MgCdGe2As4 in I-4, interstitial Cu by a hydrogen-like model (on r2SCAN+rVV10's band mass) (remark: a hydrogen-like estimate) → defect's donor level, below the conduction-band bottom 0.01 eV, defect's deepest level, from the nearer band edge 0.01 eV
orthorhombic Cd$_4$OS$_3$ in #31, point defect $\mathrm{Si_{S}}$ by r2SCAN, against HSE06's band edges → defect's donor level, below the conduction-band bottom 0.19 eV, defect's deepest level, from the nearer band edge 0.59 eV